Relaxed structures from a DFT study of these cases:
- a 2-atom Sn cluster on a free monolayer of MoS2, with one top S in 16 missing
- a single Sn adatom on a free monolayer of MoS2, with one top S in 16 missing
- a 3-atom Sn cluster on a free monolayer of MoS2, with one top S in 16 missing
- a 4-atom Sn cluster on a free monolayer of MoS2, with one top S in 16 missing
- a 5-atom Sn cluster on a free monolayer of MoS2, with one top S in 16 missing
- a 6-atom Sn cluster on a free monolayer of MoS2, with one top S in 16 missing

They can include metastable forms and reference structures, such as a clean host or a free molecule. Learned potentials proposed many of the starting structures, and made any amorphous part.

A slab (Mo16S31Sn, net moment 2 μB), relaxed in r2SCAN+rVV10 with the first atom held:
48
Lattice="12.6927 0 0 -6.3464 10.9922 0 0 0 21.7" pbc="T T F"
S 1.587 0.916 2.052
S 6.34 9.147 2.042
S 4.756 0.904 2.09
S 7.925 0.904 2.09
S 11.093 0.916 2.052
S 3.172 3.648 2.085
S 6.34 3.649 2.09
S 9.508 3.648 2.084
S -0.006 3.654 2.079
S -1.591 6.398 2.078
S 1.578 6.398 2.079
S 4.746 6.388 2.052
S 7.934 6.387 2.051
S -3.166 9.147 2.051
S 3.153 9.147 2.052
S -0.006 9.153 2.084
Mo -0.006 1.808 3.621
Mo 3.163 1.815 3.638
Mo 6.34 1.819 3.648
Mo 9.517 1.815 3.638
Mo -1.594 4.566 3.635
Mo 1.582 4.566 3.635
Mo 4.755 4.572 3.638
Mo 7.926 4.572 3.637
Mo -3.189 7.321 3.62
Mo -0.006 7.317 3.635
Mo 3.177 7.321 3.621
Mo 6.34 7.324 3.572
Mo -4.773 10.059 3.572
Mo -1.598 10.062 3.637
Mo 1.586 10.062 3.638
Mo 4.761 10.059 3.572
S 1.552 0.864 5.175
S 4.748 0.9 5.196
S 7.932 0.9 5.196
S 11.128 0.865 5.175
S -0.006 3.643 5.182
S 3.165 3.652 5.194
S 6.34 3.658 5.196
S 9.515 3.653 5.193
S -1.601 6.404 5.182
S 1.588 6.404 5.182
S 4.774 6.444 5.175
S 7.907 6.443 5.175
S -3.227 9.142 5.175
S -0.007 9.145 5.193
S 3.215 9.143 5.175
Sn 6.341 9.147 5.938

A slab (Mo16S31Sn, net moment 2 μB), relaxed in PBEsol with the first atom held:
48
Lattice="12.6927 0 0 -6.3464 10.9922 0 0 0 21.7" pbc="T T F"
S 1.587 0.916 2.052
S 6.338 9.149 2.042
S 4.753 0.906 2.092
S 7.922 0.906 2.092
S 11.089 0.916 2.052
S 3.172 3.649 2.084
S 9.504 3.649 2.084
S -0.009 3.653 2.075
S 6.338 3.651 2.092
S -1.595 6.401 2.075
S 1.578 6.401 2.075
S 4.746 6.387 2.052
S 7.93 6.387 2.052
S -3.167 9.151 2.052
S -0.009 9.157 2.083
S 3.15 9.151 2.052
Mo -0.009 1.809 3.611
Mo 3.159 1.818 3.631
Mo 6.338 1.821 3.641
Mo 9.517 1.818 3.631
Mo -1.597 4.568 3.622
Mo 1.58 4.568 3.622
Mo 4.751 4.575 3.631
Mo 7.925 4.575 3.632
Mo -3.192 7.323 3.611
Mo -0.008 7.319 3.622
Mo 3.175 7.323 3.611
Mo 6.338 7.323 3.563
Mo -4.774 10.062 3.563
Mo -1.601 10.062 3.631
Mo 1.583 10.062 3.631
Mo 4.757 10.062 3.563
S 1.549 0.863 5.157
S 4.745 0.902 5.179
S 7.931 0.901 5.179
S 11.127 0.863 5.157
S -0.009 3.645 5.162
S 3.16 3.655 5.175
S 6.338 3.66 5.18
S 9.516 3.655 5.175
S -1.602 6.405 5.162
S 1.585 6.405 5.162
S 4.773 6.447 5.157
S 7.903 6.448 5.157
S -3.233 9.144 5.157
S -0.009 9.144 5.175
S 3.215 9.145 5.157
Sn 6.338 9.149 5.915

A slab (Mo16S31Sn, net moment 2 μB), relaxed in rev-vdW-DF2 with the first atom held:
48
Lattice="12.6927 0 0 -6.3464 10.9922 0 0 0 21.7" pbc="T T F"
S 1.587 0.916 2.052
S 6.339 9.154 2.046
S 4.755 0.912 2.085
S 7.924 0.911 2.085
S 11.093 0.913 2.053
S -0.007 3.658 2.074
S 3.172 3.655 2.079
S 6.34 3.655 2.085
S 9.507 3.655 2.079
S -1.593 6.405 2.073
S 1.58 6.405 2.073
S 4.753 6.398 2.053
S 7.926 6.398 2.053
S -3.173 9.159 2.052
S -0.007 9.16 2.079
S 3.16 9.158 2.053
Mo -0.007 1.814 3.629
Mo 3.163 1.823 3.644
Mo 9.517 1.822 3.643
Mo -1.595 4.573 3.64
Mo 1.581 4.573 3.64
Mo 4.754 4.579 3.644
Mo 7.925 4.579 3.644
Mo -3.191 7.328 3.628
Mo -0.007 7.324 3.639
Mo 3.177 7.328 3.629
Mo 6.34 7.334 3.592
Mo -4.777 10.065 3.591
Mo -1.598 10.068 3.643
Mo 1.585 10.068 3.643
Mo 4.763 10.064 3.592
Mo 6.34 1.826 3.655
S 1.553 0.877 5.196
S 4.747 0.906 5.214
S 7.933 0.906 5.213
S 11.126 0.877 5.196
S -0.007 3.65 5.199
S 3.164 3.66 5.21
S 6.34 3.665 5.214
S 9.516 3.659 5.21
S -1.6 6.41 5.199
S 1.586 6.41 5.199
S 4.768 6.446 5.197
S 7.911 6.446 5.196
S -3.223 9.148 5.196
S 3.208 9.147 5.196
S -0.007 9.151 5.21
Sn 6.34 9.154 5.983

A slab (Mo16S31Sn2), relaxed in r2SCAN+rVV10 with the first atom held:
49
Lattice="12.6927 0 0 -6.3464 10.9922 0 0 0 21.7" pbc="T T F"
S 1.587 0.916 2.052
S 4.759 0.911 2.034
S 7.937 0.907 2.039
S 0.01 3.646 2.044
S 3.176 3.656 2.04
S 6.345 3.657 2.034
S 9.529 3.652 2.032
S -1.583 6.404 2.043
S 1.602 6.402 2.044
S 7.941 6.412 2.05
S -3.175 9.143 2.05
S 0.009 9.148 2.032
S 11.123 0.892 2.1
S 4.754 6.402 2.053
S 3.196 9.148 2.1
S 6.332 9.162 2.169
Mo 0.036 1.836 3.622
Mo 3.18 1.83 3.6
Mo 6.344 1.827 3.591
Mo 9.501 1.838 3.603
Mo -1.579 4.568 3.594
Mo 1.59 4.572 3.597
Mo 4.759 4.566 3.6
Mo 7.941 4.564 3.583
Mo -3.163 7.315 3.611
Mo 0.008 7.317 3.595
Mo 3.182 7.285 3.622
Mo 6.33 7.271 3.623
Mo -4.724 10.109 3.623
Mo -1.574 10.067 3.583
Mo 1.566 10.079 3.603
Mo 4.745 10.078 3.687
S 4.766 0.906 5.143
S 6.352 3.654 5.144
S 1.611 0.928 5.19
S 7.915 0.92 5.156
S 11.1 0.994 5.183
S 0.012 3.677 5.158
S 3.177 3.655 5.156
S 9.517 3.673 5.15
S -1.573 6.398 5.152
S 1.575 6.386 5.159
S 4.756 6.375 5.19
S 7.949 6.375 5.16
S -0.014 9.148 5.15
S 3.097 9.117 5.183
S -3.139 9.155 5.16
Sn 6.523 9.052 5.721
Sn 4.397 10.279 7.122

A slab (Mo16S31Sn2), relaxed in PBEsol with the first atom held:
49
Lattice="12.6927 0 0 -6.3464 10.9922 0 0 0 21.7" pbc="T T F"
S 1.587 0.916 2.052
S 4.759 0.915 2.032
S 7.936 0.91 2.039
S 0.009 3.647 2.04
S 3.175 3.658 2.035
S 6.343 3.658 2.032
S 9.528 3.654 2.029
S -1.586 6.407 2.04
S 1.602 6.406 2.04
S 7.937 6.416 2.05
S -3.178 9.148 2.05
S 0.009 9.151 2.029
S 11.121 0.885 2.11
S 4.755 6.405 2.052
S 3.203 9.156 2.11
S 6.324 9.168 2.183
Mo 0.036 1.841 3.614
Mo 3.18 1.833 3.589
Mo 6.344 1.829 3.582
Mo 9.499 1.843 3.596
Mo -1.579 4.571 3.582
Mo 1.589 4.574 3.585
Mo 4.758 4.567 3.589
Mo 7.941 4.567 3.572
Mo -3.164 7.318 3.602
Mo 0.008 7.319 3.582
Mo 3.18 7.286 3.615
Mo 6.33 7.27 3.617
Mo -4.722 10.113 3.617
Mo -1.575 10.069 3.572
Mo 1.563 10.082 3.596
Mo 4.741 10.083 3.703
S 4.764 0.908 5.125
S 7.914 0.922 5.141
S 0.012 3.683 5.139
S 3.175 3.659 5.137
S 6.351 3.657 5.125
S 9.516 3.679 5.132
S -1.573 6.4 5.133
S 1.571 6.386 5.14
S 7.951 6.374 5.144
S -0.019 9.149 5.132
S -3.136 9.157 5.144
S 1.613 0.935 5.173
S 11.1 1.016 5.168
S 4.753 6.373 5.173
S 3.079 9.109 5.168
Sn 6.547 9.039 5.722
Sn 4.41 10.274 7.075

A slab (Mo16S31Sn2), relaxed in rev-vdW-DF2 with the first atom held:
49
Lattice="12.6927 0 0 -6.3464 10.9922 0 0 0 21.7" pbc="T T F"
S 1.587 0.916 2.052
S 4.758 0.917 2.032
S 7.935 0.912 2.035
S 0.009 3.65 2.041
S 3.175 3.661 2.038
S 6.342 3.662 2.032
S 9.528 3.658 2.028
S -1.585 6.409 2.04
S 1.601 6.408 2.041
S 0.008 9.152 2.028
S 11.121 0.892 2.1
S 4.756 6.409 2.052
S 7.936 6.42 2.05
S -3.18 9.15 2.05
S 3.199 9.156 2.101
S 6.33 9.168 2.173
Mo 0.035 1.841 3.631
Mo 3.178 1.835 3.61
Mo 6.343 1.832 3.6
Mo 9.499 1.844 3.61
Mo -1.579 4.573 3.603
Mo 1.589 4.577 3.606
Mo 4.758 4.571 3.61
Mo 7.94 4.569 3.591
Mo -3.164 7.321 3.621
Mo 0.007 7.322 3.603
Mo 3.181 7.291 3.631
Mo 6.328 7.28 3.638
Mo -4.729 10.113 3.638
Mo -1.575 10.073 3.592
Mo 1.565 10.085 3.61
Mo 4.746 10.082 3.707
S 1.608 0.935 5.214
S 4.765 0.911 5.164
S 7.916 0.924 5.176
S 11.098 1.008 5.199
S 0.01 3.683 5.178
S 3.175 3.661 5.176
S 6.351 3.659 5.164
S 9.516 3.678 5.169
S -1.574 6.402 5.173
S 1.573 6.39 5.179
S 4.752 6.38 5.214
S 7.95 6.377 5.182
S 3.088 9.118 5.2
S -3.136 9.16 5.182
S -0.016 9.153 5.17
Sn 6.535 9.049 5.778
Sn 4.384 10.291 7.175

A slab (Mo16S31Sn3, net moment 2 μB), relaxed in r2SCAN+rVV10 with the first atom held:
50
Lattice="12.6927 0 0 -6.3464 10.9922 0 0 0 21.7" pbc="T T F"
S 1.587 0.916 2.052
S 4.77 0.885 2.072
S 7.945 0.88 2.078
S 11.114 0.903 2.065
S 0.005 3.646 2.07
S 3.175 3.639 2.068
S 6.353 3.626 2.071
S 9.532 3.634 2.07
S -1.579 6.385 2.075
S 1.596 6.391 2.082
S 4.754 6.373 2.072
S 7.952 6.365 2.066
S -3.17 9.126 2.085
S 0.014 9.132 2.076
S 3.183 9.126 2.08
S 6.346 9.122 2.131
Mo 0.006 1.819 3.631
Mo 3.18 1.808 3.624
Mo 6.357 1.797 3.629
Mo 9.531 1.807 3.629
Mo 4.764 4.541 3.627
Mo 7.945 4.537 3.625
Mo -1.577 4.554 3.631
Mo 1.592 4.555 3.63
Mo 6.361 7.246 3.627
Mo -3.173 7.268 3.634
Mo 0.006 7.301 3.636
Mo 3.187 7.293 3.643
Mo 1.6 10.041 3.637
Mo -4.762 10.103 3.611
Mo -1.563 10.052 3.629
Mo 4.754 10.081 3.628
S -3.199 9.149 5.131
S 1.586 0.914 5.19
S 4.767 0.891 5.185
S 7.944 0.888 5.187
S 11.12 0.906 5.199
S 0.007 3.647 5.189
S 3.177 3.636 5.185
S 6.354 3.627 5.181
S 9.531 3.633 5.187
S -1.578 6.381 5.192
S 1.592 6.383 5.19
S 4.765 6.365 5.199
S 7.942 6.355 5.199
S 0.01 9.13 5.192
S 3.195 9.129 5.197
Sn 6.345 9.099 5.695
Sn -3.18 9.133 7.74
Sn 6.717 9.041 8.435

A slab (Mo16S31Sn3), relaxed in r2SCAN+rVV10 with the first atom held:
50
Lattice="12.6927 0 0 -6.3464 10.9922 0 0 0 21.7" pbc="T T F"
S 1.587 0.916 2.052
S 4.785 0.908 2.04
S 0.01 3.653 2.05
S 3.183 3.663 2.026
S 6.37 3.653 2.041
S -1.561 6.402 2.043
S 1.605 6.416 2.05
S 7.958 0.906 2.058
S 11.124 0.901 2.085
S 9.54 3.651 2.054
S 4.764 6.419 2.053
S 7.953 6.401 2.064
S -3.15 9.155 2.064
S 0.026 9.156 2.054
S 3.199 9.159 2.085
S 6.35 9.163 2.172
Mo 0.013 1.84 3.624
Mo 3.194 1.837 3.583
Mo 6.364 1.826 3.602
Mo 9.535 1.832 3.62
Mo -1.567 4.576 3.608
Mo 1.6 4.577 3.595
Mo 4.77 4.566 3.583
Mo 7.952 4.552 3.61
Mo -3.133 7.31 3.603
Mo 0.017 7.32 3.608
Mo 3.177 7.32 3.624
Mo 6.362 7.284 3.629
Mo -4.71 10.091 3.629
Mo -1.549 10.081 3.61
Mo 1.599 10.069 3.62
Mo 4.741 10.092 3.681
S 3.188 3.66 5.146
S -3.13 9.137 5.15
S 1.621 0.948 5.156
S 4.775 0.924 5.152
S 7.943 0.915 5.169
S 11.115 0.949 5.202
S 0.022 3.674 5.164
S 6.351 3.653 5.152
S 9.542 3.659 5.17
S -1.556 6.399 5.164
S 1.592 6.395 5.165
S 4.753 6.373 5.156
S 7.979 6.394 5.15
S 3.153 9.143 5.202
S 0.02 9.15 5.17
Sn 6.327 9.177 5.723
Sn 7.194 6.979 7.56
Sn -4.029 9.524 7.561

A slab (Mo16S31Sn3), relaxed in r2SCAN+rVV10 with the first atom held:
50
Lattice="12.6927 0 0 -6.3464 10.9922 0 0 0 21.7" pbc="T T F"
S 1.587 0.916 2.052
S 4.765 0.92 2.029
S 7.943 0.92 2.029
S 0.007 3.649 2.039
S 3.175 3.655 2.027
S 6.354 3.656 2.021
S 9.533 3.654 2.027
S -1.568 6.403 2.016
S 1.583 6.403 2.016
S 4.731 6.4 2.011
S 7.976 6.4 2.011
S -3.164 9.166 2.029
S 0.008 9.155 2.016
S 3.178 9.167 2.029
S 11.12 0.916 2.053
S 6.353 9.189 2.098
Mo 6.354 7.3 3.52
Mo 0.007 1.832 3.614
Mo 3.181 1.835 3.591
Mo 6.353 1.832 3.583
Mo 9.526 1.835 3.592
Mo -1.579 4.579 3.584
Mo 1.593 4.579 3.584
Mo 4.763 4.56 3.579
Mo 7.944 4.56 3.579
Mo -3.135 7.335 3.571
Mo 0.007 7.322 3.577
Mo 3.15 7.335 3.571
Mo -4.719 10.087 3.616
Mo -1.569 10.077 3.575
Mo 1.583 10.077 3.576
Mo 4.734 10.087 3.617
S 4.771 0.912 5.137
S 7.935 0.912 5.138
S 0.008 3.675 5.149
S 3.178 3.665 5.143
S 6.354 3.658 5.136
S 9.529 3.665 5.144
S -1.573 6.41 5.136
S 1.588 6.41 5.135
S 4.78 6.439 5.085
S 7.927 6.438 5.085
S -3.129 9.154 5.146
S 0.007 9.155 5.133
S 3.144 9.154 5.146
S 1.604 0.925 5.167
S 11.104 0.925 5.168
Sn 6.354 9.142 5.662
Sn 4.877 7.252 7.559
Sn 7.828 7.252 7.559

A slab (Mo16S31Sn3, net moment 2 μB), relaxed in r2SCAN+rVV10 with the first atom held:
50
Lattice="12.6927 0 0 -6.3464 10.9922 0 0 0 21.7" pbc="T T F"
S 1.587 0.916 2.052
S 1.585 6.398 2.045
S 7.954 6.391 2.05
S 4.758 0.901 2.064
S 7.926 0.896 2.067
S 11.11 0.924 2.05
S 3.178 3.65 2.059
S 6.338 3.647 2.067
S 9.518 3.649 2.053
S 0.002 3.652 2.052
S -1.585 6.401 2.051
S 4.754 6.392 2.071
S -3.163 9.141 2.052
S 3.164 9.146 2.071
S 0.001 9.152 2.058
S 6.351 9.15 2.119
Mo -0.002 1.829 3.617
Mo 3.17 1.821 3.617
Mo 6.343 1.816 3.621
Mo 9.518 1.824 3.611
Mo -1.584 4.568 3.606
Mo 1.586 4.566 3.607
Mo 4.75 4.554 3.628
Mo 7.936 4.562 3.611
Mo -3.166 7.307 3.617
Mo 0 7.315 3.607
Mo 3.159 7.306 3.607
Mo 6.377 7.282 3.609
Mo -4.729 10.082 3.606
Mo -1.585 10.059 3.617
Mo 1.571 10.06 3.627
Mo 4.747 10.106 3.61
S 1.579 0.909 5.176
S 4.755 0.899 5.173
S 7.93 0.909 5.172
S 11.108 0.924 5.181
S 3.161 3.646 5.177
S 6.351 3.645 5.172
S -0.001 3.66 5.166
S 9.524 3.654 5.166
S -1.58 6.394 5.166
S 1.577 6.394 5.158
S 4.772 6.417 5.168
S 7.952 6.389 5.18
S -3.172 9.138 5.175
S -0.011 9.139 5.176
S 3.195 9.149 5.168
Sn 6.366 9.158 5.672
Sn 3.795 7.669 7.42
Sn 6.139 9.03 8.427

A slab (Mo16S31Sn3), relaxed in PBEsol with the first atom held:
50
Lattice="12.6927 0 0 -6.3464 10.9922 0 0 0 21.7" pbc="T T F"
S 1.587 0.916 2.052
S 4.781 0.912 2.036
S 7.952 0.913 2.047
S 0.009 3.656 2.041
S 3.181 3.667 2.021
S 6.367 3.659 2.036
S 9.534 3.659 2.043
S -1.563 6.406 2.032
S 1.606 6.42 2.041
S 0.018 9.161 2.043
S 11.121 0.908 2.072
S 4.766 6.424 2.052
S 7.947 6.407 2.063
S -3.155 9.162 2.063
S 3.195 9.162 2.072
S 6.348 9.167 2.173
Mo 0.011 1.844 3.609
Mo 3.192 1.842 3.573
Mo 6.362 1.831 3.588
Mo 9.531 1.838 3.599
Mo -1.569 4.58 3.589
Mo 1.597 4.582 3.58
Mo 4.767 4.57 3.572
Mo 7.949 4.557 3.598
Mo -3.134 7.313 3.589
Mo 0.015 7.324 3.589
Mo 3.174 7.324 3.61
Mo 6.36 7.287 3.624
Mo -4.711 10.097 3.624
Mo -1.552 10.085 3.598
Mo 1.594 10.074 3.599
Mo 4.729 10.101 3.657
S 4.773 0.928 5.132
S 7.942 0.918 5.142
S 1.619 0.956 5.141
S 0.019 3.679 5.14
S 3.184 3.666 5.125
S 6.348 3.658 5.132
S 9.543 3.661 5.144
S -1.554 6.401 5.137
S 1.588 6.4 5.141
S 4.748 6.374 5.141
S 7.986 6.395 5.132
S -3.126 9.134 5.131
S 0.021 9.153 5.144
S 11.108 0.958 5.174
S 3.144 9.149 5.174
Sn 6.297 9.196 5.694
Sn 7.112 7.017 7.502
Sn -4.101 9.58 7.501

A slab (Mo16S31Sn3), relaxed in rev-vdW-DF2 with the first atom held:
50
Lattice="12.6927 0 0 -6.3464 10.9922 0 0 0 21.7" pbc="T T F"
S 1.587 0.916 2.052
S 4.782 0.912 2.037
S 0.01 3.655 2.047
S 3.181 3.666 2.025
S 6.367 3.657 2.037
S 9.538 3.656 2.048
S -1.561 6.404 2.036
S 1.605 6.418 2.047
S 0.023 9.159 2.048
S 7.955 0.91 2.053
S 11.123 0.903 2.08
S 4.765 6.422 2.052
S 7.949 6.406 2.059
S -3.154 9.16 2.059
S 3.198 9.163 2.08
S 6.348 9.167 2.164
Mo 0.012 1.842 3.632
Mo 3.192 1.84 3.593
Mo 6.363 1.829 3.61
Mo 9.533 1.836 3.626
Mo -1.568 4.579 3.614
Mo 1.599 4.58 3.604
Mo 4.769 4.57 3.593
Mo 7.95 4.557 3.616
Mo -3.134 7.312 3.607
Mo 0.016 7.323 3.614
Mo 3.176 7.323 3.633
Mo 6.362 7.292 3.638
Mo -4.715 10.091 3.639
Mo -1.552 10.084 3.616
Mo 1.596 10.073 3.626
Mo 4.741 10.094 3.686
S 1.619 0.948 5.178
S 4.774 0.925 5.172
S 7.941 0.918 5.187
S 11.112 0.954 5.219
S 0.02 3.677 5.184
S 3.186 3.663 5.168
S 6.351 3.657 5.172
S 9.541 3.663 5.187
S -1.557 6.402 5.182
S 1.591 6.398 5.184
S 4.754 6.379 5.178
S 7.981 6.398 5.165
S -3.131 9.135 5.165
S 3.149 9.147 5.219
S 0.018 9.153 5.188
Sn 6.315 9.185 5.761
Sn 7.171 6.964 7.61
Sn -4.025 9.553 7.61

A slab (Mo16S31Sn3, net moment 2 μB), relaxed in PBEsol with the first atom held:
50
Lattice="12.6927 0 0 -6.3464 10.9922 0 0 0 21.7" pbc="T T F"
S 1.587 0.916 2.052
S 11.116 0.93 2.046
S 0.005 3.652 2.049
S 9.522 3.655 2.046
S -1.585 6.406 2.049
S 1.585 6.4 2.042
S 7.959 6.397 2.047
S 4.758 0.904 2.059
S 7.926 0.898 2.061
S 3.177 3.654 2.055
S 6.337 3.651 2.061
S 4.755 6.391 2.067
S -3.164 9.144 2.053
S 0.002 9.152 2.055
S 3.162 9.15 2.067
S 6.357 9.156 2.117
Mo 0 1.832 3.61
Mo 3.171 1.825 3.604
Mo 6.343 1.819 3.607
Mo 9.52 1.827 3.594
Mo -1.582 4.572 3.593
Mo 1.587 4.571 3.598
Mo 4.75 4.556 3.617
Mo 7.939 4.566 3.595
Mo -3.164 7.311 3.61
Mo 0.002 7.317 3.598
Mo 3.159 7.309 3.596
Mo 6.377 7.282 3.594
Mo -4.724 10.087 3.601
Mo -1.584 10.061 3.604
Mo 1.57 10.063 3.616
Mo 4.745 10.109 3.593
S 7.933 0.915 5.148
S 6.355 3.647 5.149
S -0.001 3.665 5.148
S 9.525 3.656 5.142
S -1.576 6.394 5.148
S 1.581 6.398 5.145
S 4.775 6.418 5.141
S 3.196 9.155 5.141
S 1.585 0.914 5.159
S 4.756 0.903 5.151
S 11.105 0.925 5.157
S 3.16 3.646 5.156
S 7.95 6.39 5.158
S -3.167 9.144 5.159
S -0.013 9.142 5.155
Sn 6.362 9.159 5.652
Sn 3.79 7.671 7.386
Sn 6.128 9.024 8.405

A slab (Mo16S31Sn3, net moment 2 μB), relaxed in rev-vdW-DF2 with the first atom held:
50
Lattice="12.6927 0 0 -6.3464 10.9922 0 0 0 21.7" pbc="T T F"
S 1.587 0.916 2.052
S 11.106 0.925 2.049
S 0.002 3.656 2.048
S 9.517 3.653 2.05
S -1.586 6.407 2.049
S 1.582 6.401 2.043
S 7.95 6.396 2.049
S 4.753 0.903 2.061
S 7.929 0.902 2.061
S 3.176 3.653 2.055
S 6.338 3.655 2.061
S 4.76 6.396 2.066
S -3.164 9.147 2.052
S -0.001 9.156 2.056
S 3.167 9.156 2.066
S 6.347 9.152 2.119
Mo -0.004 1.831 3.624
Mo 3.169 1.826 3.627
Mo 6.341 1.821 3.625
Mo 9.516 1.829 3.622
Mo -1.584 4.573 3.613
Mo 1.585 4.571 3.617
Mo 4.75 4.558 3.633
Mo 7.935 4.566 3.62
Mo -3.168 7.312 3.626
Mo -0.001 7.319 3.617
Mo 3.16 7.312 3.611
Mo 6.375 7.289 3.622
Mo -4.732 10.083 3.617
Mo -1.586 10.064 3.628
Mo 1.57 10.066 3.633
Mo 4.747 10.108 3.623
S 1.578 0.913 5.196
S 4.757 0.906 5.192
S 7.926 0.914 5.191
S 11.108 0.931 5.202
S 6.349 3.647 5.19
S -0.002 3.663 5.185
S 3.161 3.651 5.195
S 9.526 3.66 5.186
S -1.581 6.397 5.186
S 1.581 6.401 5.177
S 4.767 6.418 5.184
S 7.954 6.392 5.202
S -3.172 9.142 5.197
S -0.009 9.143 5.196
S 3.189 9.151 5.184
Sn 6.365 9.162 5.711
Sn 3.759 7.656 7.502
Sn 6.146 9.035 8.49

A slab (Mo16S31Sn4), relaxed in r2SCAN+rVV10 with the first atom held:
51
Lattice="12.6927 0 0 -6.3464 10.9922 0 0 0 21.7" pbc="T T F"
S 1.587 0.916 2.052
S 4.78 0.912 2.027
S 7.946 0.902 2.041
S 11.115 0.916 2.045
S 0.012 3.64 2.05
S 3.187 3.651 2.043
S 9.529 3.653 2.048
S -1.556 6.378 2.024
S 1.605 6.387 2.044
S 4.763 6.394 2.049
S -3.139 9.128 2.011
S 0.022 9.136 2.022
S 3.173 9.128 2.043
S 6.364 3.653 2.05
S 7.942 6.393 2.062
S 6.335 9.137 2.112
Mo -0.01 1.821 3.614
Mo 3.205 1.825 3.594
Mo 6.36 1.815 3.598
Mo 9.527 1.823 3.6
Mo -1.57 4.563 3.602
Mo 1.598 4.558 3.603
Mo 4.77 4.561 3.603
Mo 7.948 4.55 3.614
Mo -3.122 7.307 3.575
Mo 0.014 7.304 3.589
Mo 3.178 7.303 3.61
Mo 6.333 7.289 3.622
Mo -4.708 10.043 3.564
Mo -1.557 10.064 3.572
Mo 1.589 10.054 3.589
Mo 4.72 10.085 3.603
S 1.615 0.868 5.124
S 4.78 0.89 5.143
S 7.941 0.894 5.149
S -1.561 6.394 5.149
S 7.972 6.415 5.145
S -3.153 9.131 5.101
S 0.006 9.14 5.142
S 11.098 0.912 5.17
S 3.187 3.647 5.159
S 6.356 3.64 5.16
S 9.539 3.645 5.164
S 0.012 3.65 5.163
S 1.589 6.39 5.157
S 4.757 6.385 5.172
S 3.16 9.14 5.165
Sn 6.283 9.176 5.673
Sn 1.162 0.067 7.595
Sn 7.501 7.352 7.607
Sn -2.841 9.164 7.724

A slab (Mo16S31Sn4, net moment 2 μB), relaxed in r2SCAN+rVV10 with the first atom held:
51
Lattice="12.6927 0 0 -6.3464 10.9922 0 0 0 21.7" pbc="T T F"
S 1.587 0.916 2.052
S 7.92 0.908 2.044
S 11.115 0.932 2.043
S -0.01 9.14 2.05
S 3.151 9.122 2.044
S 4.757 0.901 2.058
S 0.001 3.655 2.056
S 3.169 3.652 2.055
S 6.345 3.651 2.058
S 9.519 3.66 2.05
S -1.587 6.397 2.064
S 1.582 6.393 2.057
S 4.748 6.391 2.052
S 7.948 6.393 2.054
S -3.162 9.134 2.054
S 6.363 9.136 2.101
Mo 0.014 1.833 3.614
Mo 3.171 1.824 3.609
Mo 6.341 1.82 3.612
Mo 9.502 1.83 3.598
Mo -1.585 4.564 3.615
Mo 1.583 4.567 3.615
Mo 4.753 4.564 3.608
Mo 7.936 4.565 3.612
Mo -3.17 7.311 3.624
Mo 0.002 7.313 3.615
Mo 3.167 7.293 3.614
Mo 6.351 7.275 3.606
Mo -4.724 10.077 3.606
Mo -1.585 10.058 3.612
Mo 1.566 10.07 3.598
Mo 4.738 10.074 3.565
S 11.094 0.876 5.119
S 3.188 9.168 5.119
S 1.592 0.908 5.176
S 4.755 0.903 5.164
S 7.928 0.904 5.16
S 9.518 3.648 5.167
S 0.001 3.654 5.172
S 3.172 3.651 5.169
S 6.342 3.652 5.164
S -1.581 6.394 5.172
S 1.583 6.394 5.172
S 4.757 6.389 5.176
S 7.936 6.396 5.179
S -3.171 9.144 5.179
S 0 9.147 5.167
Sn 6.337 9.151 5.644
Sn 10.958 0.963 7.748
Sn 3.044 9.24 7.748
Sn 5.959 9.368 8.38

A slab (Mo16S31Sn4), relaxed in r2SCAN+rVV10 with the first atom held:
51
Lattice="12.6927 0 0 -6.3464 10.9922 0 0 0 21.7" pbc="T T F"
S 1.587 0.916 2.052
S 7.915 0.908 2.039
S 11.113 0.932 2.041
S 3.162 3.658 2.047
S 6.342 3.656 2.049
S 9.515 3.667 2.041
S 3.141 9.132 2.045
S 4.752 0.906 2.055
S -0.001 3.662 2.05
S -1.595 6.409 2.061
S 1.576 6.402 2.053
S 4.746 6.401 2.058
S 7.947 6.402 2.058
S -3.183 9.148 2.067
S -0.017 9.148 2.051
S 6.357 9.146 2.123
Mo 0.017 1.839 3.609
Mo 3.169 1.832 3.607
Mo 6.34 1.826 3.607
Mo 9.498 1.836 3.586
Mo -1.59 4.571 3.607
Mo 1.579 4.575 3.61
Mo 4.748 4.561 3.6
Mo 7.933 4.569 3.606
Mo -3.176 7.314 3.628
Mo -0.005 7.32 3.613
Mo 3.16 7.306 3.611
Mo 6.359 7.274 3.616
Mo -4.743 10.104 3.632
Mo -1.592 10.067 3.612
Mo 1.561 10.077 3.6
Mo 4.724 10.086 3.57
S 11.089 0.892 5.118
S 3.18 9.168 5.138
S 1.592 0.936 5.182
S 4.755 0.911 5.162
S 7.928 0.913 5.156
S 9.516 3.65 5.157
S -0.005 3.663 5.167
S 3.167 3.658 5.164
S 6.339 3.655 5.157
S -1.584 6.397 5.17
S 1.579 6.403 5.169
S 4.75 6.384 5.164
S 7.939 6.389 5.186
S -3.17 9.155 5.18
S -0.009 9.153 5.166
Sn 6.328 9.139 5.646
Sn 4.04 8.373 7.611
Sn 10.787 1.045 7.692
Sn 6.301 10 8.365
